otherwise adsorbate-free Si(001)-(2×1), reaction GaCH3* → Ga* + CH3* (decomposition of an adsorbed fragment; the group's CH3 moves to a surface Si atom that is two bonds from its site) bridging the two atoms of one dimer (Si and Si), surface supercell of 2.36 nm²
functional: transition-state theory on rev-vdW-DF2//r2SCAN+rVV10
remark: r2SCAN+rVV10 missed its lab check on barriers; the surface rearranged as it relaxed
log10 of the rate constant of crossing the barrier in s⁻¹ (from the start of the path, 400 °C): 6.4
log10 of the rate constant of crossing the barrier in s⁻¹ (from the start of the path, 600 °C): 7.8
log10 of the rate constant of crossing the barrier in s⁻¹ (from the start of the path, 800 °C): 8.7
log10 of the rate constant of crossing the barrier in s⁻¹ (from the start of the path, 1000 °C): 9.3

amorphous SiO2 with 4.1 OH per nm², reaction O-H* + O-Zr(C5H5)(NMe2)2* → (O)2Zr(C5H5)(NMe2)* + HNMe2 (later ligand exchange; following O-H* + ZrCp(NMe2)3 → O-Zr(C5H5)(NMe2)2* + HNMe2; the grafted Zr is bonded to one O of the surface), 1.45 nm² cell
functional: transition-state theory on r2SCAN+rVV10
remark: this method missed its lab check on barriers; one patch of a glass that a learned potential made
log10 of the rate constant of crossing the barrier in s⁻¹ (100 °C): 9.0
log10 of the rate constant of crossing the barrier in s⁻¹ (200 °C): 9.8
log10 of the rate constant of crossing the barrier in s⁻¹ (300 °C): 10.3
log10 of the rate constant of crossing the barrier in s⁻¹ (400 °C): 10.7